tetragonal Pb4Se3Te in P4mm was studied in GW (G0W0 from r²SCAN), where its calculated smallest direct gap equals 0.668 eV.
Within EAM (force field), trigonal Ni-Cu-Al compound Ni3CuAl2 in P3m1 (remark: doubtful: it relaxed to a cell whose proportions differ from the given one's by over 8%) is found to have a cell volume per atom of 12.8 Å³ per atom.